First-principles data

We ran r2SCAN+rVV10 on GaEt3 adsorbed on fluorinated anatase TiO2(101), with 5.2 terminal F and 5.2 bridging F per nm² (non-dissociative adsorption, θ = 0.86 nm⁻²) (remark: partly dissociated, with a bond stretched by over 18%; the gap nearly closes, so it's sensitive to the cell and method) and found that its E_ads,nl (nonlocal dispersion part of the adsorption energy) is -0.51 eV.
When atomic H adsorbed on amorphous Si3N4 with 4.3 NH2 and 4.3 NH per nm² (adsorbate surface density 0.86 × 10¹⁸ m⁻²) is calculated with r2SCAN+rVV10 (remark: a self-trapped state could be lower; one small patch, and a learned potential made the glass; the surface is metastable, as it has a lower form), the E_ads,nl (nonlocal dispersion part of the adsorption energy) is -0.11 eV, the change in vibrational zero-point energy (ZPE) due to adsorption is 0.31 eV and the highest harmonic wavenumber of the adsorbate is 2866 1/cm.
We ran r2SCAN+rVV10 on HBr adsorbed on bare IrO2(110) (coverage 0.83 per nm², reacted: split into Br (on Ir) and H (on O), 1 Br-H bond opened) (remark: the thin slab distorts) and found that its E_ads,nl (nonlocal dispersion part of the adsorption energy) is -0.24 eV.